{"compound": "HfTi2N3", "space_group": "I4/mmm", "system": "V substituting for Hf, 1 in 5", "method": "DFT (PBE)", "density of states within about 0.4 eV of the Fermi energy [states/eV per atom]": 0.418}
{"compound": "HfTi2NbSi8", "space_group": "Pm", "system": "neutral Ti vacancy (site 1 of 2), 24-atom cell, from the pure elements", "method": "r2SCAN meta-GGA", "formation energy E_f [eV]": 2.5}
{"compound": "(10-10)-oriented In5 Mg1 surface", "space_group": "P-62m, No. 189", "system": "film 10.1 angstroms in thickness", "method": "DFT (PBE)", "density of states within about 0.2 eV of the Fermi energy [states/eV per atom]": 0.487}
{"compound": "F4 Fe1 Mg1", "space_group": "Cmmm, No. 65", "method": "DFT (PBEsol)", "B_0 [GPa]": 106}
{"compound": "Ga1 P6 Sb1", "space_group": "R3m, No. 160", "system": "substitutional Pb impurity at the Ga site, (0001) biaxial strain ε_∥ = +2% (ordered-cell indexing), 1 of 4 sublattice sites", "method": "r2SCAN meta-GGA", "density of states within about 0.4 eV of the Fermi energy [states/eV per atom]": 0.189}
{"compound": "β-Sn", "space_group": "I41/amd", "system": "(110) surface, 10.5 Å film", "method": "LDA (VWN)", "calculated energy gap [eV]": 0.0, "measured": "bulk Sn (I41/amd): band gap 0 eV (a metal, no gap)"}
{"compound": "2H-WS2", "space_group": "P63/mmc, No. 194", "system": "substitutional Cl impurity at the S site, biaxial ε_∥ = +2.4% on (0001), doping level 1/16", "method": "PBE+D3(BJ)", "energy of substitution [eV]": 1.6}
{"compound": "SnSb2Te4", "space_group": "R-3m", "method": "DFT (PBE)", "remark": "doubtful: it includes the strain energy of another functional's geometry", "E_f [eV per atom]": -0.2, "measured": "formation enthalpy -140.4 kJ/mol (298 K, EMF)"}
{"compound": "ordered GeAs0.5P0.5", "space_group": "Cm, No. 8", "method": "PBE+D3(BJ)", "average volume per atom [Å³/atom]": 21}
{"compound": "ordered In0.25Ga0.75S", "space_group": "P3m1, No. 156", "system": "neutral In vacancy, 32-atom host supercell, chemical potentials taken from the elemental phases", "method": "r2SCAN meta-GGA", "remark": "doubtful: it includes the strain energy of another functional's geometry", "formation energy E_f [eV]": 3.5}
{"compound": "(110)-oriented Co1 Cu1 Ni2 surface", "space_group": "Pmm2, No. 25", "system": "film 4.0 angstroms in thickness", "method": "WC", "remark": "doubtful: it includes the strain energy of another functional's geometry", "specific surface energy [J m-2]": 2.4}
{"compound": "ordered Hf0.5Zr0.5SSe", "space_group": "P-3m1, No. 164", "system": "neutral S vacancy, 24 atoms per supercell", "method": "PBE+D3(BJ)", "remark": "doubtful: the moment doesn't fit the electron count, so bands are partly filled on this k-mesh", "calculated E_LUMO − E_HOMO [eV]": 0.000}